DFT results

Q: What does HSE06 give for neutral antisite zinc on the selenium sublattice (site 1 of 3) in Zn₄Cd₂S₃Se₃ in P3m1 (48-atom host supercell) (remark: doubtful)?
A: The calculated widest DOS gap near the Fermi level EF is 0.820 eV.